| Compound | Space group | Case | Theory | Computed bandgap [eV] | measured |
|---|---|---|---|---|---|
| 3R-tungsten disulphide | - | uniaxial strain ∥ [11-20]: +2.4% | HSE06+D3(BJ) | 1.49 | unstrained WS2 (3R, R3m): optical gap = 2.07 eV |
| AlGaS<sub>3</sub> | Cc | uniaxial strain ∥ [001]: +1.5% | LDA+SOC | 2.00 | - |